* B$_{2}$SbAs (Cm), uniaxial strain ε = +1% along [100]: HSE12s calculated smallest direct gap 1.172 eV, hole mass (harmonic mean over directions) 0.278 m_e